First-principles data

* P63mc 4H-SiC with 6.25% Mn occupancy of the Si sublattice (3.0×10²¹ cm⁻³), neutral dopant in a periodic supercell, quasi-cubic site with 4 C neighbors, undoped r2SCAN lattice parameters, 3m site symmetry, without SOC: r²SCAN (remark: not checked against measurements; another form is close in energy, and other methods may prefer it) calculated average energy above E_V of the second-lowest majority-spin defect band in the gap 1.69 eV, calculated E − E_V at the bottom of the second-lowest majority-spin in-gap impurity band 1.19 eV, calculated top of the second-lowest majority-spin impurity band in the band gap, measured from the valence-band maximum 2.14 eV, occupation of the second majority-spin in-gap impurity band counted up from the lowest 6 %, fraction of the second-lowest majority-spin impurity band in the gap localized on Mn 49 %, site-projected weight on the neighbors of Mn (second in-gap impurity band from the bottom, majority spin) 30 %
* cubic SiC (3C, F-43m) doped with 7.6×10²⁰ cm⁻³ Zn (1.56% of the C sites), regularly spaced neutral dopants, constrained to the pristine r2SCAN cell, no SO coupling: r²SCAN (remark: not checked against measurements) calculated average energy above E_V of the second-lowest majority-spin defect band in the gap 1.34 eV, calculated E − E_V at the bottom of the second-lowest majority-spin in-gap impurity band 1.18 eV, calculated top of the second-lowest majority-spin impurity band in the band gap, measured from the valence-band maximum 1.50 eV, occupation of the second majority-spin in-gap impurity band counted up from the lowest 100 %, fraction of the second-lowest majority-spin impurity band in the gap localized on Zn 27 %, site-projected weight on the neighbors of Zn (second in-gap impurity band from the bottom, majority spin) 27 %